Calculated properties

| Compound | Space group | Functional | Remark | Net magnetic moment [μB/atom] |
|---|---|---|---|---|
| Li2Mg22N7F25 | P4/mmm, tetragonal | r²SCAN+rVV10 | - | 0.00 |
| Mg3Zn8SnTe12 | P1, triclinic | HSEsol | - | 0.00 |
| ScHfPd2 | Fm-3m | r²SCAN | - | 0.00 |
| Hf4Nb6InSn4C8 | P2/m | r²SCAN | - | 0.00 |
| W3SeS5 | C2/m | HSE06+D3 | - | 0.00 |
| Li2BiCu4O8 | P2/c, monoclinic | r²SCAN | - | 0.00 |
| Hf5ZrN3 | C2/m, monoclinic | r²SCAN | - | 0.00 |
| Be2GaGe2N5 | Cmc21, orthorhombic | r²SCAN | - | 0.00 |
| Sr5W3O14 | Aea2 | r²SCAN | - | 0.00 |
| TiTaVCo3Sn2Bi | Cm, monoclinic | r²SCAN | - | 0.00 |
| Cd4(SH)S3Cl | P21/m, monoclinic | HSE06+D3 | - | 0.00 |
| BeSiN2 | Pbam, orthorhombic | r²SCAN | - | 0.00 |
| LiTlHgZnS4 | I-4, tetragonal | r²SCAN | - | 0.00 |
| Sr7O(AsO4)4 | R-3m, rhombohedral | r²SCAN | - | 0.00 |
| Ag2In8SbAs6Te3 | C2, monoclinic | r²SCAN | - | 0.00 |
| Ca15ZnO16 | F-43m, cubic | r²SCAN0 | - | 0.00 |
| CsY2Au6 | P6/mmm, hexagonal | r²SCAN | - | 0.00 |
| LuPaO4 | P42/mmc, tetragonal | HSE06 | - | 0.00 |
| LiMg2RhF8 | P-421m | r²SCAN | - | 0.00 |
| ScOI | C2/m | HSE06 | - | 0.00 |
| YZn2 | Fd-3m | r²SCAN | - | 0.00 |
| Sc2Al2S2F7 | I4/mmm | SCAN | - | 0.00 |
| BaOs2B2 | I4/mmm, tetragonal | r²SCAN | - | 0.00 |
| TaCoIr2 | P4/mmm | r²SCAN | - | 0.00 |
| EuGe15SiTe31 | P1, triclinic | r²SCAN+rVV10 | the magnetic order is undecided | 0.15 |
| Na3Sr2GaAs2Te2 | Ibam, orthorhombic | r²SCAN+rVV10 | - | 0.00 |
| AgMgCdAlS4 | I-4, tetragonal | r²SCAN+rVV10 | - | 0.00 |
| HfZrI8 | P2/c, monoclinic | r²SCAN | - | 0.00 |
| Fe7Co8Al | Pm-3m, cubic | r²SCAN | - | 2.15 |
| NbReO6 | R3m, rhombohedral | HSEsol | - | 0.00 |
| CuSc6Hf2N9 | R-3m, rhombohedral | r²SCAN | - | 0.00 |
| V2W2O11 | C2/m, monoclinic | r²SCAN+rVV10 | - | 0.00 |